First-principles data

crystal & symmetry & theory & result \\
\hline
In2Ga4O9 & P-1 & r²SCAN+rVV10 & shear modulus 66 GPa; Young's modulus 174 GPa \\
Y5Si2B8 & P4/mbm & r2SCAN & net magnetic moment 0.00 μB/atom \\